Computed values

Task: estimate the r2SCAN+rVV10 result for AsCs2GeH in P2_1/m, no. 11.
Answer: volume 30.8 Å³/atom

Task: estimate the PET-MAD-S 1.6 (machine-learned potential) result for ordered Hf0.5Ti0.5Sn2Al3 in I-42m, no. 121.
Answer: bulk modulus 81 GPa

Task: estimate the MS1 result for germanium(IV) sulfide (GeS2) in Ibam, no. 72.
Answer: hole mass (harmonic mean over directions) 2.162 m_e

Task: estimate the SevenNet-0 (machine-learned potential) result for Cd7BeSeTe7 in R3m.
Answer: energy of formation -0.46 eV/atom